a bilayer of α-In2Se3-type In2S3 (fourfold side up) on α-In2Se3-type In2S3 (fourfold side down) with its upper layer shifted 5/12 of the cell's long diagonal from AbBcA AcBbA stacking (at +4% biaxial strain, sites lettered from the bottom, anions in capitals, AbBcA BaCcB is at 1/3) was studied in r2SCAN+rVV10 (remark: not checked against measurements), where its stacking energy ΔE_stack relative to the AbBcA BaCcB registry equals 15.50 meV per unit cell, its perpendicular distance between facing atomic planes of neighbouring layers equals 2.952 Å and its potential step (top vacuum minus bottom vacuum) equals -13.3 mV.